Sc4TiN4 in I4/m; DFT-r2SCAN; compression modulus: 178 GPa
Hf2Au2N in P-3m1; DFT-r2SCAN; G-modulus: 52 GPa; tensile modulus: 142 GPa
BaPbTe2 in I4_1/amd; DFT-HSE06; calculated bandgap energy: 2.0 eV
Ba5In3HfTa3O18 in P2/m; DFT-r2SCAN; calculated bandgap energy: 2.5 eV
Ta35WN18 in P1; DFT-r2SCAN; E_form: -1.0 eV atom⁻¹
Hf3GaC in Cmcm; DFT-r2SCAN; elongation of the equilibrium morphology: 1.03; ECS flatness: 1.13; proportion of the equilibrium particle surface occupied by the dominant facet type: 36 %; weighted surface energy of the Wulff shape: 2.17 J/m2; formation energy ΔE_f for a 5 nm crystallite: -0.474 eV atom⁻¹; equilibrium morphology sphericity: 0.93
TaIrAu in Pnma, (2 1 0) face; DFT-r2SCAN; surface energy per unit area: 2.2 J/m2
Cu3B2O6 in P-1; r2SCAN+U+rVV10; G-modulus: 43 GPa; tensile modulus: 114 GPa
Sn2(CN2)3 in R3c; DFT-r2SCAN; calculated bandgap energy: 1.8 eV
CaSnN2 in I-42d; r2SCAN+rVV10; E_form: -0.6 eV atom⁻¹
Cs12(HF)(SH)6(SeH)4Te in Pm, (230) surface; r2SCAN+rVV10; surface energy per unit area: 0.3 J/m2
La3AgSb2Te2 in Cc, (0 1 0) face; r2SCAN+rVV10; ionization potential: 4.4 eV